{"formula": "TaWS2Se2", "sg": "P3m1", "case": "I substituting for Se (next to 3 W), 1 in 8", "xc": "rVV10", "substitution energy [eV]": 1.05}
{"formula": "Ga6P5N", "sg": "#8", "case": "Sn on the Ga site (Sn(Ga)) (site 2 of 4), 1 out of 18", "xc": "r2SCAN+rVV10", "substitution energy [eV]": 1.16}
{"formula": "1T-PtSe2", "sg": "#164", "case": "Bi on the Se site (Bi(Se)), 1 out of 18", "xc": "PBE+D3(BJ)", "substitution energy [eV]": 0.29}
{"formula": "ordered In0.2Ga0.2Al0.6N", "sg": "#160", "case": "Pb on the In site (Pb(In)), 1 out of 4", "xc": "PBEsol+D3(BJ)", "remark": "doubtful: it includes the strain energy of another functional's geometry", "substitution energy [eV]": 2.65}
{"formula": "ordered Hf0.5Zr0.5GeO4", "sg": "#5", "case": "Ga on the Ge site (Ga(Ge)) (site 1 of 2), 1 out of 4", "xc": "r2SCAN", "substitution energy [eV]": 1.69}
{"formula": "ordered In0.8Al0.2P", "sg": "#82", "case": "As on the P site (As(P)) (next to 4 In), 1 out of 15", "xc": "WC", "remark": "doubtful: it includes the strain energy of another functional's geometry", "substitution energy [eV]": 0.03}
{"formula": "TiNiSi4", "sg": "#123", "case": "Co on the Ni site (Co(Ni)), 1 out of 4", "xc": "MACE-MPA-0 (machine-learned potential)", "substitution energy [eV]": -0.51}
{"formula": "In5AlP4As2", "sg": "#156", "case": "Sn on the As site (Sn(As)) (next to 4 In), 1 out of 8", "xc": "r2SCAN", "remark": "doubtful", "substitution energy [eV]": 1.71}
{"formula": "AlOCl", "sg": "Pmmn", "case": "P substituting for O, 1 in 8", "xc": "LDA", "remark": "doubtful: it includes the strain energy of another functional's geometry", "substitution energy [eV]": 9.38}
{"formula": "ordered Hg0.5Zn0.5S", "sg": "#156", "case": "Ga on the Hg site (Ga(Hg)) (site 3 of 3), 1 out of 9", "xc": "PET-OMat-S+D3(BJ) (machine-learned potential)", "substitution energy [eV]": -1.38}
{"formula": "MoTaS3Se", "sg": "#156", "case": "I on the Se site (I(Se)), 1 out of 4", "xc": "optB88-vdW", "remark": "doubtful: it includes the strain energy of another functional's geometry", "substitution energy [eV]": 0.73}
{"formula": "ordered Mg0.5Zn0.5Se", "sg": "#156", "case": "P on the Se site (P(Se)) (next to 1 Mg and 3 Zn), -0.8% biaxial strain in the (0001) plane, 1/18 doping", "xc": "PBE", "remark": "doubtful: it includes the strain energy of another functional's geometry", "substitution energy [eV]": 2.25}